{"formula": "monoclinic YbLu2F8", "sg": "Cm, No. 8", "xc": "DFT-r2SCAN", "ΔHf [eV/atom]": -4.26}
{"formula": "hexagonal RbCdSb", "sg": "P63/mmc, No. 194", "xc": "HSEsol", "ΔHf [eV/atom]": -0.44}
{"formula": "tetragonal Tc4N3", "sg": "I4/mmm, No. 139", "xc": "DFT-r2SCAN", "ΔHf [eV/atom]": 0.20}
{"formula": "RhOF", "sg": "P42/m", "xc": "DFT-r2SCAN", "ΔHf [eV/atom]": -1.28}
{"formula": "orthorhombic CaCrO3", "sg": "Pnma, No. 62", "xc": "r2SCAN+U", "ΔHf [eV/atom]": -2.64}
{"formula": "trigonal BaGaSiH", "sg": "P3m1, No. 156", "xc": "DFT-r2SCAN", "ΔHf [eV/atom]": -0.53}
{"formula": "orthorhombic GdMgAlTe4", "sg": "I222, No. 23", "xc": "DFT-r2SCAN", "ΔHf [eV/atom]": -0.97}
{"formula": "triclinic (H3O)2Ca(SO4)2", "sg": "P-1, No. 2", "xc": "r2SCAN+D3", "ΔHf [eV/atom]": -1.55}
{"formula": "tetragonal TiV4C4", "sg": "I4/m, No. 87", "xc": "DFT-PBEsol", "ΔHf [eV/atom]": -0.67}
{"formula": "monoclinic K2V4O11", "sg": "C2, No. 5", "xc": "DFT-r2SCAN", "ΔHf [eV/atom]": -2.46}
{"formula": "K2CoFeO4", "sg": "I-4", "xc": "DFT-r2SCAN", "ΔHf [eV/atom]": -1.63}
{"formula": "LiSrGaAs2", "sg": "I-4m2", "xc": "DFT-r2SCAN", "ΔHf [eV/atom]": -0.91}
{"formula": "rhombohedral GdZnON", "sg": "R-3m, No. 166", "xc": "r2SCAN+rVV10", "ΔHf [eV/atom]": -1.88}
{"formula": "LiLa3NI3", "sg": "P-31m", "xc": "r2SCAN+rVV10", "ΔHf [eV/atom]": -1.39}
{"formula": "Sb2C6AsF9", "sg": "Pm", "xc": "DFT-r2SCAN", "ΔHf [eV/atom]": -1.58}
{"formula": "RbMn2AlO6", "sg": "R-3", "xc": "r2SCAN+rVV10", "ΔHf [eV/atom]": -2.43}
{"formula": "orthorhombic ThI3F", "sg": "Cmc21, No. 36", "xc": "r2SCAN+rVV10", "ΔHf [eV/atom]": -2.09}
{"formula": "trigonal ZnMnS2", "sg": "P3m1, No. 156", "xc": "HSE06+D3", "ΔHf [eV/atom]": -1.12}
{"formula": "monoclinic V3F8", "sg": "C2/m, No. 12", "xc": "r2SCANh", "ΔHf [eV/atom]": -3.39}
{"formula": "monoclinic Na10Fe2O7", "sg": "Cm, No. 8", "xc": "DFT-r2SCAN", "ΔHf [eV/atom]": -1.39}
{"formula": "P2BrCl7", "sg": "P21", "xc": "r2SCAN+D4", "ΔHf [eV/atom]": -0.74}
{"formula": "triclinic ReTcTe4", "sg": "P-1, No. 2", "xc": "r2SCAN+rVV10", "ΔHf [eV/atom]": -0.21}
{"formula": "trigonal RuRe3O12", "sg": "P321, No. 150", "xc": "DFT-r2SCAN", "ΔHf [eV/atom]": -1.51}
{"formula": "rhombohedral vanadium(III) iodide", "sg": "R-3, No. 148", "xc": "r2SCAN+rVV10", "ΔHf [eV/atom]": -0.70, "expt.": "formation enthalpy = -67 kcal/mol, or -0.726 eV/atom (BiI3 type, 298 K)"}